Simulation summary

crystal & space group & system & experiment & theory & remark & result \\
\hline
NiPrP & P6$_3$/mmc & - & - & DFT (r2SCAN) & - & phonon-limited resistivity at 300 K along the most conductive direction (r2SCAN) 39.85 μΩ·cm \\
ZrSb$_{12}$O$_{20}$ & I23 & - & - & r²SCANh & - & mean atomic volume 15.2 Å^3/atom \\
AgLaO$_2$ & R-3m & - & - & an optimally tuned hybrid (PBE-based) & - & tuned short-range exact-exchange mixing parameter 22.3 %; spread of the Wannier function used for tuning 1.44 Å² \\
baddeleyite (zirconium oxide) & - & - & thermal conductivity = 7.1 W/(m K) (monoclinic, ceramic, 298 K, undoped), thermal conductivity = 7.1 W/(m K) (monoclinic, ceramic, 298 K) & DFT (r2SCAN) & - & r2SCAN phonon thermal conductivity in the a direction at 300 K from Boltzmann transport theory 9.92 W m⁻¹ K⁻¹; lattice contribution to the thermal conductivity along b at 300 K (Boltzmann transport, r2SCAN meta-GGA) 11.61 W m⁻¹ K⁻¹; κ$_L$ along c at 300 K (r2SCAN-BTE) 9.03 W m⁻¹ K⁻¹; r2SCAN BTE mean free path Λ$_{50}$ at 50% thermal conductivity accumulation at 300 K 24.9 nm; κ$_L$ (avg., isotopically pure, 300 K, r2SCAN-BTE) 10.38 W m⁻¹ K⁻¹; four-phonon (4ph) share of scattering among the phonons responsible for heat transport at 300 K from the Peierls–Boltzmann equation in r2SCAN 4.4 % \\
InCdAu & F-43m & - & - & DFT (r2SCAN) & - & D$_{calc}$ 10.15 g/cc; E$_{compound}$ − E$_{competing}$ phases -6 meV atom⁻¹; cohesive energy E$_c$ 2.55 eV atom⁻¹; DOS(E$_F$) 0.35 per eV per atom \\
HgMgGe$_2$P$_4$ & I-4 & - & - & r²SCAN+rVV10 & - & magnetization M 0.00 μB/atom \\
CuNi$_4$Co$_2$ & I4/mmm & - & - & DFT (r2SCAN) & - & rigidity modulus 94 GPa; modulus of elasticity in tension 246 GPa \\
Mo$_3$AlMgLiO$_{12}$ & P-1 & - & - & an independent-particle absorption spectrum (r²SCAN, shifted to HSE06's gap) & - & computed absorption onset relative to the band gap 0.11 eV; birefringence Δn at 589 nm 0.038; refractive index at 589 nm 1.93 \\
V$_2$Ti$_3$O$_9$ & C2/c & - & - & r²SCAN+U & - & MFP above which phonons contribute half of κ$_L$ at 300 K from the Boltzmann transport equation with r²SCAN+U 44.4 nm; four-phonon contribution to the total scattering rate of heat-carrying phonons at 300 K (BTE, r2SCAN+U) 6.3 %; normalised phonon thermal conductivity κ$_{ph}$/κ$_{ph}$,bulk at grain size d = 50 nm and T = 300 K (r2SCAN+U) 60.3 % \\
Ba$_2$OTe & P4/nmm & - & - & HSE06+D3 & - & magnetization M 0.00 μB/atom \\
Mg2RhGe & P63/mmc & - & - & r²SCAN, for the best-conducting or the mean polarisation & above a zero of ε1 at 3.16 eV that is too damped to count & first plasmon energy E$_p$ (best-conducting or mean polarisation) 15.60 eV \\
PdK$_2$C$_2$ & P-3m1 & - & - & Meep, on r²SCAN with the gap of HSE06 & - & wire-grid polarizer extinction ratio at 248 nm 4.2 dB; transmission of the wire grid at 248 nm 33 % \\
NiTiTeO6 & P-31c & - & - & Boltzmann equation in the hybrid HSE06 & without scattering by spins & max-to-min anisotropy ratio of the phonon thermal conductivity at 300 K from HSE06 BTE calculations 1.25; κ$_L$ along the lowest-κ direction at 300 K (HSE06, BTE) 5.12 W m⁻¹ K⁻¹; average κ$_L$ at 300 K (HSE06, BTE) 5.97 W m⁻¹ K⁻¹; κ$_l$,avg (HSE06, T = 300 K, grain size 50 nm) 3.7 W m⁻¹ K⁻¹ \\
SnBaGe$_3$O$_9$ & P-6c2 & - & - & r²SCANh & - & computed bandgap energy 4.71 eV \\
Ni6SiAs & Cmcm & - & - & DFT (r2SCAN) & - & compression modulus 210 GPa \\
LaPoF & P6$_3$/mmc & - & - & DFT (r2SCAN) & - & D$_{calc}$ 7.98 g/cc; E$_{compound}$ − E$_{competing}$ phases 12 meV atom⁻¹; cohesive energy E$_c$ 5.19 eV atom⁻¹ \\
CdIn2SnP4 & I-42m & - & - & r²SCAN+rVV10 & - & D$_{calc}$ 4.79 g/cc; E$_{compound}$ − E$_{competing}$ phases 1 meV atom⁻¹; cohesive energy E$_c$ 3.29 eV atom⁻¹ \\
AlScCO & R-3m & temperature: 600, bands: hse06, carriers: electrons, doping: 19 & - & AMSET without the carriers' screening of phonons (r²SCAN's bands fitted to HSE06's, with spin-orbit coupling) & - & AMSET-predicted Seebeck coefficient α at 600 K for 10¹⁹ cm⁻³ electron doping -405 uV/K; peak n-type thermoelectric power factor S²σ at 600 K from AMSET 19.1 μW/(cm K²); peak n-type thermoelectric power factor S²σ at 600 K along the most favorable axis, from AMSET 28.5 μW/(cm K²); n-type power factor anisotropy at 600 K (AMSET, best-axis peak over worst-axis value at the same doping) 36.8; maximum n-type thermoelectric figure of merit at 600 K for an assumed κ$_L$ 0.73 \\
WNbB & Cmcm & - & - & DFT (PBEsol) & - & mean atomic volume 12.7 Å^3/atom \\
Y(OH)S & Pnma & - & - & DFT (r2SCAN) & - & computed bandgap energy 2.88 eV \\
RhNi$_4$La & Cmmm & - & - & DFT (r2SCAN) & - & second-largest principal plasma energy ħω_p as a fraction of the largest 0.90; solar absorptance of a flat surface 37 %; visible light transmittance of a film 10 nm thick 19 %; plasmonic FOM (−Re ε/Im ε) at 633 nm 0.20; reflectance (633 nm) 63 %; difference in reflectivity between polarization directions at a wavelength of 633 nm 2 points \\
orthorhombic perovskite GaHoO$_3$ & - & - & - & DFT (r2SCAN) & - & maximum directional lattice thermal conductivity at 300 K from the Boltzmann transport equation with r2SCAN 7.22 W m⁻¹ K⁻¹ \\
Zn$_2$TeSe & P-4m2 & temperature: 300, bands: hse06, carriers: electrons, doping: 19 & - & strained cells' levels (r²SCAN, without spin-orbit coupling) & - & electron deformation potential 5.1 eV \\
AuGd & Cmcm & (110) surface & - & DFT (r2SCAN) & - & γ$_{surf}$ 1.13 J m-2 \\